First-principles data

According to r2SCAN+rVV10, Ga3AlPBiAs2 (Pm) (remark: doubtful: it includes the strain energy of another functional's geometry) has a ΔE_f of -0.32 eV/atom.